Computed values

When Cu$_{3}$KSe$_{2}$ in No. 164 is calculated with GW (G₀W₀@r2SCAN), the calculated band gap is 1.61 eV. We ran rVV10 on Ga$_{2}$CrSe$_{4}$ in No. 164 and found that its calculated band gap is 0.00 eV.